First-principles data

Tl2CO (P3m1), (11-20) surface, 7.7 Å film by DFT-LDA => near-Fermi-level density of states (DOS, window half-width ≈ 0.2 eV) 0.269 states/eV per atom
Fe3Co (Cmmm), (010)-oriented surface, film 8.1 angstroms in thickness by DFT-LDA => near-Fermi-level density of states (DOS, window half-width ≈ 0.2 eV) 1.083 states/eV per atom, spin polarization ratio near the Fermi energy -40.92 %, maximum site-projected spin moment 2.659 Bohr magnetons
Ti3CN2 (C2/m), (100)-oriented surface, film 13.5 angstroms in thickness by DFT (PBEsol) => near-Fermi-level density of states (DOS, window half-width ≈ 0.2 eV) 0.339 states/eV per atom
Nb2SC MAX phase (P63/mmc), (11-20) surface, 8.2 Å film by PBE+rVV10L => near-Fermi-level density of states (DOS, window half-width ≈ 0.2 eV) 0.541 states/eV per atom
ordered Hf0.5Zr0.5 (P-6m2), (11-20)-oriented surface, film 7.9 angstroms in thickness by DFT (PBE) (remark: doubtful) => near-Fermi-level density of states (DOS, window half-width ≈ 0.2 eV) 0.907 states/eV per atom
W2Mo, slab model of the (001) surface, about 14 Å thick, with niobium in place of the outermost tungsten by DFT (PBE) => near-Fermi-level density of states (DOS, window half-width ≈ 0.2 eV) 0.912 states/eV per atom
CoCuAl (F-43m) by DFT (PBEsol) => near-Fermi-level density of states (DOS, window half-width ≈ 0.2 eV) 0.832 states/eV per atom, mean carrier speed at the Fermi energy 3.059 10⁵ m/s, maximum site-projected spin moment 0.000 Bohr magnetons
FeNiB2 (P2_1/m), (010)-oriented surface, film 6.0 angstroms in thickness by DFT (PBE) (remark: doubtful) => near-Fermi-level density of states (DOS, window half-width ≈ 0.2 eV) 0.548 states/eV per atom
Zr3CN2 (I4/mmm) by DFT (PBEsol) => near-Fermi-level density of states (DOS, window half-width ≈ 0.2 eV) 0.274 states/eV per atom
BeNi, slab model of the (110) surface, about 11 Å thick, with zinc in place of the outermost beryllium by optB88-vdW => near-Fermi-level density of states (DOS, window half-width ≈ 0.2 eV) 0.316 states/eV per atom
AgCuAl2 (P4mm) by DFT-LDA => near-Fermi-level density of states (DOS, window half-width ≈ 0.2 eV) 0.364 states/eV per atom, mean carrier speed at the Fermi energy 8.664 10⁵ m/s
Ru2GaBi (P2_1), (001)-oriented surface, film 15.2 angstroms in thickness by DFT (PBE) => near-Fermi-level density of states (DOS, window half-width ≈ 0.2 eV) 0.930 states/eV per atom
Ti2MoAl (Fm-3m), (110) surface, 6.7 Å film by DFT (PBE) => near-Fermi-level density of states (DOS, window half-width ≈ 0.2 eV) 1.114 states/eV per atom
Ti2CSi (Pmc2_1), (010)-oriented surface, film 9.4 angstroms in thickness by r2SCAN meta-GGA => near-Fermi-level density of states (DOS, window half-width ≈ 0.2 eV) 0.575 states/eV per atom
NbSeTe (P63mc), sheet, 1 layer by rev-vdW-DF2 => near-Fermi-level density of states (DOS, window half-width ≈ 0.2 eV) 1.036 states/eV per atom
WIrO4 (Cmmm), (010) surface, 6.8 Å film by WC => near-Fermi-level density of states (DOS, window half-width ≈ 0.2 eV) 0.891 states/eV per atom
delta-AuSn (P6_3/mmc), (10-10)-oriented surface, film 15.3 angstroms in thickness by DFT (PBE) => near-Fermi-level density of states (DOS, window half-width ≈ 0.2 eV) 0.440 states/eV per atom
ordered In0.5Al0.5As (P-3m1), (10-10)-oriented surface, film 6.7 angstroms in thickness by DFT-LDA (remark: doubtful) => near-Fermi-level density of states (DOS, window half-width ≈ 0.2 eV) 0.435 states/eV per atom
ordered NbAs0.5P0.5 (Imm2), (010)-oriented surface, film 5.1 angstroms in thickness by DFT-LDA => near-Fermi-level density of states (DOS, window half-width ≈ 0.2 eV) 0.917 states/eV per atom
Heusler LiPd2Ga by PW91 => near-Fermi-level density of states (DOS, window half-width ≈ 0.2 eV) 0.435 states/eV per atom, mean carrier speed at the Fermi energy 6.396 10⁵ m/s
Ti4CN (I-4m2), (100)-oriented surface, film 6.2 angstroms in thickness by DFT (PBE) => near-Fermi-level density of states (DOS, window half-width ≈ 0.2 eV) 0.730 states/eV per atom
nickel monosilicide, slab model of the (001) surface, about 9 Å thick, with iridium in place of the outermost nickel by DFT (PBEsol) => near-Fermi-level density of states (DOS, window half-width ≈ 0.2 eV) 0.428 states/eV per atom
CdI2-type platinum diselenide by DFT (PBE) => near-Fermi-level density of states (DOS, window half-width ≈ 0.2 eV) 0.233 states/eV per atom
GeSb (Fm-3m), (001) surface, 11.4 Å film by DFT (PBE) => near-Fermi-level density of states (DOS, window half-width ≈ 0.2 eV) 0.456 states/eV per atom
Cu3Au-type ScIr3, (111)-oriented surface, film 6.7 angstroms in thickness by DFT (PBE) => near-Fermi-level density of states (DOS, window half-width ≈ 0.2 eV) 0.965 states/eV per atom
indium(III) phosphide, slab model of the (10-10) surface, approximately 10 Å thick by DFT-LDA => near-Fermi-level density of states (DOS, window half-width ≈ 0.2 eV) 0.503 states/eV per atom
palladosilicide (palladium silicide), (10-10)-oriented surface, film 5.6 angstroms in thickness by r2SCAN meta-GGA (remark: doubtful) => near-Fermi-level density of states (DOS, window half-width ≈ 0.2 eV) 0.296 states/eV per atom
VSn2S2Se4 (C2/m), sheet, 1 layer by DFT (PBEsol) => near-Fermi-level density of states (DOS, window half-width ≈ 0.2 eV) 0.540 states/eV per atom, spin polarization ratio near the Fermi energy 62.14 %, maximum site-projected spin moment 1.249 Bohr magnetons
lanthanum tritelluride (Cmcm), 2D slab, 2-layer by PBE+D3(BJ) (remark: doubtful) => near-Fermi-level density of states (DOS, window half-width ≈ 0.2 eV) 0.257 states/eV per atom
B1 indium(III) nitride, (001)-oriented surface, film 9.3 angstroms in thickness by WC (remark: doubtful) => near-Fermi-level density of states (DOS, window half-width ≈ 0.2 eV) 0.066 states/eV per atom
ScCu2PS2 (I4/mmm) by DFT (PBE) => near-Fermi-level density of states (DOS, window half-width ≈ 0.2 eV) 0.750 states/eV per atom
rock salt niobium monocarbide, (001)-oriented surface, film 4.4 angstroms in thickness by optB88-vdW => near-Fermi-level density of states (DOS, window half-width ≈ 0.2 eV) 0.372 states/eV per atom